crystal  space group  system  method  result
MgZr2Rh  P4mm  +1% uniaxial strain along [110]  GGA-PBEsol  density of states within about 0.2 eV of the Fermi level 0.492 states/eV per atom; mean Fermi velocity 4.035 10⁵ m/s; energy relative to the unstrained cell 0.750 meV/atom; uniaxial stress, positive in tension 1.290 GPa
CaSi2Zn2  I4/mmm  -  r²SCAN  density of states within about 0.2 eV of the Fermi level 0.170 states/eV per atom